Simulation summary

BiAuCa (space group #186), (0001) plane strained biaxially by -1.5%; optB86b-vdW; mean density of states in a window of roughly ±0.2 eV centred on E_F: 0.196 states/eV per atom; strain-induced change in total energy: 5.425 meV/atom; average in-plane stress (tensile positive): -2.274 GPa
CoRhMnGe (space group #216); AM05; mean density of states in a window of roughly ±0.2 eV centred on E_F: 0.308 states/eV per atom; average band velocity magnitude at E_F: 5.398 10⁵ m/s; spin polarization around the Fermi energy: 71.83 %; largest local spin magnetic moment μ_spin: 3.249 μB
CoTi2 (space group #139), [110] axis strained uniaxially by +2.4%; r2SCAN; mean density of states in a window of roughly ±0.2 eV centred on E_F: 0.771 states/eV per atom; average band velocity magnitude at E_F: 3.357 10⁵ m/s; spin polarization around the Fermi energy: 3.98 %; largest local spin magnetic moment μ_spin: 1.267 μB; strain-induced change in total energy: 3.945 meV/atom; uniaxial normal stress (compression negative): 4.143 GPa
Mn2VZrHf2Si4 (space group #8); PBEsol (remark: doubtful: the average over energy may be far from the value at the Fermi level itself, and can even change the other way); mean density of states in a window of roughly ±0.2 eV centred on E_F: 0.730 states/eV per atom
Ti3CoPt2Si3 (space group P3m1), +2% biaxial strain in the (0001) plane; PBEsol; mean density of states in a window of roughly ±0.2 eV centred on E_F: 0.619 states/eV per atom; strain-induced change in total energy: 7.603 meV/atom; average in-plane stress (tensile positive): 3.884 GPa
HgKRbSb (space group #216); PBEsol; mean density of states in a window of roughly ±0.2 eV centred on E_F: 0.548 states/eV per atom; average band velocity magnitude at E_F: 3.578 10⁵ m/s; E − E(P-6m2): 19.94 meV/atom
titanium diselenide (space group #186); LDA; mean density of states in a window of roughly ±0.2 eV centred on E_F: 0.354 states/eV per atom
WCo2Ge3 (space group #115); r2SCAN; mean density of states in a window of roughly ±0.2 eV centred on E_F: 0.172 states/eV per atom; shear modulus (VRH average): 67.74 GPa; polycrystalline Young's modulus (Hill): 180.5 GPa; elastic stiffness coefficient c11: 307.9 GPa; elastic stiffness coefficient c12: 113.0 GPa; elastic stiffness coefficient c13: 118.2 GPa
Al4Ag (space group #166); r2SCAN+SOC; mean density of states in a window of roughly ±0.2 eV centred on E_F: 0.297 states/eV per atom
Sn3AuBa (space group #107), (001) plane strained biaxially by -3%; PBEsol+D3(BJ); mean density of states in a window of roughly ±0.2 eV centred on E_F: 0.252 states/eV per atom
SnLa3N2 (space group #139), in the La3SnO2 lattice; HSE06; mean density of states in a window of roughly ±0.2 eV centred on E_F: 0.336 states/eV per atom
orthorhombic nickel monosilicide (space group #62), applied [001]–[100] shear of +1.8%; r2SCAN; mean density of states in a window of roughly ±0.2 eV centred on E_F: 0.264 states/eV per atom; strain-induced change in total energy: 1.770 meV/atom; τ: 2.630 GPa
gallium arsenide (space group #194); PBEsol; mean density of states in a window of roughly ±0.2 eV centred on E_F: 0.423 states/eV per atom; average band velocity magnitude at E_F: 8.977 10⁵ m/s
Sn2VS6 (space group #12); rVV10; mean density of states in a window of roughly ±0.2 eV centred on E_F: 0.433 states/eV per atom; spin polarization around the Fermi energy: 82.71 %; shear modulus (VRH average): 20.06 GPa; polycrystalline Young's modulus (Hill): 51.22 GPa; largest local spin magnetic moment μ_spin: 1.025 μB; ν (Hill average): 0.277
MgSr5Ba3 (space group #44), (010)-plane biaxial strain: +1.5%, cell clamped out of plane; MS1; mean density of states in a window of roughly ±0.2 eV centred on E_F: 1.079 states/eV per atom
Ga3InAsSb3 (space group #156), in the InGa3PSb3 lattice; WC; mean density of states in a window of roughly ±0.2 eV centred on E_F: 0.064 states/eV per atom
NiSrGe2 (space group #63), (010) plane strained biaxially by +2.4%; EV93; mean density of states in a window of roughly ±0.2 eV centred on E_F: 0.544 states/eV per atom
SnIn2AgAu2 (space group #160), (0001) plane strained biaxially by -3.6%; HSE06; mean density of states in a window of roughly ±0.2 eV centred on E_F: 0.276 states/eV per atom
Sr3C (space group #67), 0.5 GPa; optB88-vdW; mean density of states in a window of roughly ±0.2 eV centred on E_F: 1.015 states/eV per atom
Ir8Ge (space group I4/mmm), +3% biaxial strain in the (110) plane, other dimensions held; PBEsol; mean density of states in a window of roughly ±0.2 eV centred on E_F: 1.227 states/eV per atom; strain-induced change in total energy: 51.97 meV/atom; average in-plane stress (tensile positive): 18.20 GPa
Co2WY2 (space group #71); BEEF-vdW; mean density of states in a window of roughly ±0.2 eV centred on E_F: 0.914 states/eV per atom
CsCl-type cobalt monosilicide (space group #221), (001) plane strained biaxially by -3%; LDA; mean density of states in a window of roughly ±0.2 eV centred on E_F: 0.739 states/eV per atom; average band velocity magnitude at E_F: 3.143 10⁵ m/s; spin polarization around the Fermi energy: -17.67 %; largest local spin magnetic moment μ_spin: 0.336 μB
CrAg5 (space group Cmmm); TM; mean density of states in a window of roughly ±0.2 eV centred on E_F: 0.346 states/eV per atom; spin polarization around the Fermi energy: -10.91 %; largest local spin magnetic moment μ_spin: 3.826 μB
Nb5Mn2 (space group #139); r2SCAN; mean density of states in a window of roughly ±0.2 eV centred on E_F: 1.050 states/eV per atom; spin polarization around the Fermi energy: -14.93 %; largest local spin magnetic moment μ_spin: 3.550 μB